First-principles data

Mg₆S₂SeTe₃ (P1) / GGA-PBEsol / Voigt–Reuss–Hill shear modulus 13.95 GPa / isotropic Young's modulus in the Voigt–Reuss–Hill (VRH) scheme 37.86 GPa / Poisson's ratio (Hill) 0.357 / speed of sound (longitudinal, polycrystalline) 4.351 km s⁻¹ / aggregate shear-wave velocity VS 2.054 km s⁻¹
BaRhAg2 (R3m) / PET-MAD-S 1.6 (machine-learned potential) / Voigt–Reuss–Hill shear modulus 19.45 GPa / isotropic Young's modulus in the Voigt–Reuss–Hill (VRH) scheme 51.12 GPa / stiffness matrix element C11 111.3 GPa / stiffness matrix element C12 37.91 GPa / stiffness matrix element C13 12.90 GPa / stiffness matrix element C33 76.91 GPa